First-principles data

formula & symmetry & case & functional & remark & result & measured \\
\hline
monoclinic hafnium dioxide & No. 14 & oxygen-site nitrogen, O site, CN = 3 (Hf), d_avg = 2.08 Å, M = 1 μB (q = 0), 0 μB (q = -1), metastable at q = -1 & HSE & one charge is never the lowest (negative U); such energies were too low in their lab check & vertical emission energy if radiative (electron capture at charge 0) 2.38 eV; vertical photoionization energy (electron release from charge -1) 4.72 eV & - \\
Cu(111) (clean surface) & - & reaction EtSH → SEt* + H* (by S-H scission; EtSH = ethanethiol), simulation cell cross-section 0.88 nm² & r²SCAN+rVV10 & - & Bader charge of the reacting S atom at the transition state -0.26 e; Bader charge of the reacting H atom at the transition state -0.05 e & - \\
zinc-blende indium(III) phosphide & - & interstitial phosphorus, charge +2, spin 1/2, about C3v symmetry, nucleus: In with 4 P at 2.55 to 2.57 Å, 5.76 Å from the atom with the most spin & HSE & this charge is never the stable one; the isotropic part lacks core polarization & isotropic ¹¹⁵In hyperfine coupling a 30.1 MHz; axial ¹¹⁵In hyperfine coupling b (A∥ = a + 2b) 5.92 MHz & - \\
Co(CH2CHCH)_ads → Co_ads + CH2CHCH_ads step on the Al/Co-terminated CoAl(110) surface & - & - & optB88-vdW//rev-vdW-DF2 & the same calculation in rev-vdW-DF2 missed its lab check; the program warned about an electronic state & activation barrier from the adsorbed reactant 0.33 eV & - \\
amorphous Hf2Si2O5N2 & - & reaction Hf-O + H2O → Hf-OH + H-O of one molecule with one Hf-O bond, at one 1.96 Å bond picked for a low product, with the attacked Hf bonded to 6 O, and the leaving O to 2 Hf at an angle of 147° to the bond & r²SCAN on r²SCAN+rVV10 geometries & not checked against measurements; a learned potential made the glass; other bonds change too; the search is unsure in glasses with a metal & energy of the molecule beside the bond before it reacts (relative to the free gas and the empty glass) -1.55 eV & - \\
a free-standing (100) film of 4 cation layers cut from rock salt (Fm-3m) ZnO & - & bare & one-shot HSE06 on r²SCAN+rVV10 orbitals and geometries & this method missed its lab check; the k-mesh can miss a band edge & ionisation energy (from the bulk band edge, mean of both faces) 6.30 eV & - \\
the gas-phase reaction BEt3 + H2S → BEt2(SH) + C2H6 & - & - & ωB97M-V//PBE0-D3(BJ) & not checked against measurements & reaction enthalpy at 298 K -80.3 kJ/mol; Gibbs energy of reaction at 298 K and 1 bar -81 kJ/mol; Gibbs energy of reaction at 500 K and 1 bar -81 kJ/mol; Gibbs energy of reaction at 700 K and 1 bar -82 kJ/mol & - \\
polar orthorhombic (Pca21) ZrO2 & - & (001) film at -1% biaxial strain, single domain, axis 1 the long one and 3 along the polarization as counted from fluorite & GGA-PBEsol & not checked against measurements & elastic constant C11 405 GPa; elastic constant C22 381 GPa; elastic constant C33 380 GPa; elastic constant C23 135 GPa; elastic constant C13 127 GPa; elastic constant C12 172 GPa & - \\
α-quartz SiO2(0001) after exchange of 7.0 O/nm² for Cl at a Cl:O ratio of 2:1, starting from the bare siloxane termination & - & 1.44 nm^2 surface supercell & r²SCAN+rVV10 & a rebuilt layer, which a real surface needn't reach; from a provisional projection & mean Cl-Si ICOHP (added Cl bonded to 1 Si) -8.10 eV; mean Cl-Si bond order ICOBI (added Cl bonded to 1 Si) 0.91 & - \\
Ne + Ni system (two neutral atoms in free space) & - & most stable electronic state found within the spin-unrestricted approach & scalar-relativistic LDA & unlike r2SCAN's & net number of unpaired spins (1.6 Å apart) 0.00; net number of unpaired spins (1.8 Å apart) 0.00 & - \\
surface reaction MoF6(ads) + Al(ads) → MoF5(ads) + AlF(ads) on Mo(110) & - & - & harmonic transition-state theory on r²SCAN+rVV10//rev-vdW-DF2 & the same calculation in rev-vdW-DF2 missed its lab check on barriers; an adsorbed state has a lower form, perhaps behind a barrier; the barrier may be too low, as DFT didn't follow the whole path & log10 of the forward rate constant in s⁻¹ (200 °C, per site at unit coverages) 9.9; log10 of the forward rate constant in s⁻¹ (300 °C, per site at unit coverages) 10.4; log10 of the forward rate constant in s⁻¹ (400 °C, per site at unit coverages) 10.8 & - \\
amorphous InGaZnO_x (In/Ga/Zn molar ratio 5/1/3) & - & O atom (bonded to 2 In and 1 Ga; 3.20 Å from the defect) at interstitial H (charge +1; as a hydroxyl; nearest metals Ga at 2.4 Å, Zn at 2.5 Å, Zn at 2.6 Å, Zn at 3.1 Å and Ga at 3.2 Å) & LAK on r²SCAN geometries & such values missed their lab check; a learned potential made the glass; includes a lasting rearrangement of the glass & quadrupole coupling C_Q of ¹⁷O 4.20 MHz & - \\
amorphous InGaZnO4 with 6.9 OH per nm² & - & inhibitor layer of butanethiol (bound by BuSH + OH* → C4H9S* + H2O), 1.16 nm² cell & r²SCAN+rVV10 & this method missed its lab check on layers' densities and losses; one patch of a glass that a learned potential made; the slab has a lower form & saturation coverage (until sites run out or further molecules gain over 1.0 eV less than the first) 5.2 molecules per nm² & - \\
the reaction Co(CH2CHCH2)(CO)3(g) + 2 SiHCl3(g) + 1/2 H2(g) → CoSi(s) + SiCl4(g) + 3/2 C2H4(g) + 3 CO(g) + 2 HCl(g) & - & - & RPBE//rev-vdW-DF2 & this method missed its lab check, putting depositions too far uphill & electronic reaction energy 2.60 eV; reaction free energy with each gas at 1 bar (200 °C) -0.19 eV; reaction free energy with each gas at 1 bar (300 °C) -0.73 eV; reaction free energy with each gas at 1 bar (400 °C) -1.26 eV & - \\
gaseous Mo(cod)(CO)3⁻ & - & anion of: tricarbonyl(1,5-cyclooctadiene)molybdenum & ωB97M-V//ωB97X-D3(BJ) & - & ground-state spin multiplicity 2 & - \\
amorphous InGaZnO_x (In/Ga/Zn molar ratio 1/2/1) & - & O atom (neighbours Ga at 1.85 Å (which has 4 O), Ga at 1.87 Å (4 O), In at 2.14 Å (5 O)), pristine structure from quench run 1 & r²SCAN & not checked against measurements; a learned potential made the glass & initial-state O 1s binding-energy shift (relative to its element's mean in the defect-free film) 0.56 eV & - \\
acac adsorbed on Si-terminated IrSi(011) (axes b < a < c) & - & acac: acetylacetonate & RPBE//rev-vdW-DF2 & the same calculation in rev-vdW-DF2 missed its lab check & formation energy (against CH4(g), H2O(g) and H2(g)) 5.89 eV & - \\
polar Pca2_1 Hf0.5Zr0.5O2(001) slab between the (110) faces of two tungsten electrodes shorted together & - & 10 cation planes thick, ordered alloy, bcc W strained to fit the film, abrupt single-domain model, polarization counted from cubic fluorite, planes counted from the interface that the polarization points away from & r²SCAN+rVV10 & not checked against measurements & mean cation Bader charge in cation plane 1 2.44 e; mean cation Bader charge in cation plane 2 2.67 e; mean cation Bader charge in cation plane 3 2.67 e; mean cation Bader charge in cation plane 4 2.67 e; mean cation Bader charge in cation plane 5 2.67 e; mean cation Bader charge in cation plane 6 2.67 e & - \\
Cr + Zn system (two neutral atoms in free space) & - & lab energies for Cr on stationary Zn, classical scattering off the repulsive wall of the lowest electronic state found & scalar-relativistic r²SCAN & not checked against measurements & nuclear stopping cross section (at 180 eV) 309 eV Å²; nuclear stopping cross section (at 539 eV) 550 eV Å²; nuclear stopping cross section (at 1795 eV) 952 eV Å²; nuclear stopping cross section (at 5386 eV) 1490 eV Å² & - \\
Ga + Hg system (two neutral atoms in free space) & - & lowest-energy electronic solution found, vs. two non-interacting atoms & scalar-relativistic Hartree-Fock & not checked against measurements & interaction energy (2.4 Å apart) 0.789 eV; interaction energy (2.6 Å apart) 0.399 eV & - \\
gaseous Pt(OAc) & - & name: (acetato)platinum & ωB97X-D3(BJ) & - & Hirshfeld charge on the Pt atom 0.27 e; Hirshfeld charge on the acetato ligand -0.28 e; Hirshfeld spin population on the Pt atom 0.81; Hirshfeld spin population on the acetato ligand 0.19 & - \\
fragmentation of an isolated In(NCO)2 molecule into In(NCO)⁻ and NCO upon electron attachment & - & - & ωB97M-V//ωB97X-D3(BJ) & not checked against measurements & thermochemical threshold energy at 0 K 1.08 eV & - \\
NbSi2 & P6422 & (10-10) surface, outer planes as cut: Nb2/Si/Si2/Nb at depths of 0.0/0.8/1.4/2.1 Å & optB88-vdW//rev-vdW-DF2 & not checked against measurements & work function 3.91 eV & NbSi2 (P6222): work function = 4.2 eV \\
HfSiO4 & I41/amd & vacancy of O next to interstitial H, charge -3, C1 symmetry, local vibrational mode: the 2nd highest of 2 & HSE06 at r²SCAN's lattice & - & harmonic wavenumber 1298 cm-1 & - \\
diamond cubic elemental silicon & - & substitutional gallium dopant complexed with a substitutional aluminum dopant, charge -1, spin 1/2, about C3v symmetry, nucleus: Ga with 3 Si at 2.37 Å and 1 Al at 2.60 Å, part of the defect and with the most spin & DD-PBE0 on HSE06 geometries & - & net spin on the atom (in its Voronoi cell) 0.251 electrons & - \\
gas-phase dissociative ionization e⁻ + LaCl2(OMe) → LaCl2⁺ + OCH3 + 2 e⁻ & - & - & r²SCAN-D4//ωB97X-D3(BJ) & not checked against measurements & thermochemical threshold energy at 0 K 10.67 eV & - \\
gas-phase dissociation AlH3(SMe2)⁻ (in loosely held pieces) → AlH3⁻ + Me2S & - & - & ωB97M-V//ωB97X-D3(BJ) & not checked against measurements & dissociation energy at 0 K 1.01 eV & - \\
bare Rh(111) slab & - & C atom (in C10H10Co2O4; bonded to C and 2 Co, and to 3 Rh of the surface) of reacted dicobalt hexacarbonyl tert-butylacetylene (split into C10H10Co2O4 (on Rh) and 2 × CO (on Rh)), adsorbed at a surface density of 1.01 × 10¹⁴ per cm² & r²SCAN ΔSCF on r²SCAN+rVV10 geometries & not checked against measurements; other products may be lower & core-level C 1s binding-energy shift (relative to C bonded to H, C and 2 Co in gaseous CCTBA, after adding the adsorbate-free surface's work function) -1.07 eV; initial-state part of the C 1s shift (relative to C bonded to H, C and 2 Co in gaseous CCTBA, after adding the adsorbate-free surface's work function) 1.34 eV; final-state (screening) part of the C 1s shift (relative to C bonded to H, C and 2 Co in gaseous CCTBA, after adding the adsorbate-free surface's work function) -2.41 eV & - \\
SiF3CH3 adsorbed on Ru(0001) & - & - & detailed balance with unit sticking on r²SCAN+rVV10//rev-vdW-DF2 & the same calculation in rev-vdW-DF2 missed its lab check on binding energies & log10 of the desorption rate constant in s⁻¹ (200 °C) 11.1; log10 of the desorption rate constant in s⁻¹ (300 °C) 11.8; log10 of the desorption rate constant in s⁻¹ (400 °C) 12.2 & - \\
H12Si108 model of a-Si:H with 10% H & - & one CO2 molecule, bottleneck of one simulation box, all-Si ring of size 16, nearest atom of the unperturbed glass 1.52 Å from the center, minimum guest–host separation r(C···H) = 1.97 Å & r²SCAN+rVV10 & a learned potential made the glass; for the intact gas, which may also react with the glass & length of the hop over the barrier 2.4 Å; largest net move of an atom of the glass in the hop over the barrier 0.7 Å; barrier of that single hop from its shallower side (at coarser settings) 0.31 eV; barrier of that single hop from its deeper side (at coarser settings) 0.95 eV & - \\
intrinsic stacking fault on (111) in a random diamond-cubic Ge0.833Sn0.167 alloy & - & segregation not included & r²SCAN & - & expansion normal to the fault 0.034 Å & - \\
amorphous Si3N4 with 4.3 NH2 and 4.3 NH per nm² & - & reaction N-H* + Mo(NtBu)2(NMe2)2 → N-Mo(NtBu)2(NMe2)* + HNMe2 (Mo(NtBu)2(NMe2)2 = bis(tert-butylimido)bis(dimethylamido)molybdenum) at a full inhibitor layer of acetic acid (bound by AcOH + NH2* → C2H3O2* + NH3; 4.3 per nm²), less one molecule per cell,, 1.16 nm² cell & optB88-vdW//r²SCAN+rVV10 & not checked against measurements; an unconfirmed saddle; its edge-sharing tetrahedra may be unusually reactive; one patch of a glass that a learned potential made; the slab has a lower form & transition-state energy (relative to the separated reactants) 0.28 eV; activation barrier (from the adsorbed state) 1.55 eV; shift of the transition-state energy by the inhibitor (inhibited less uninhibited surface, each at its best site) 0.85 eV & - \\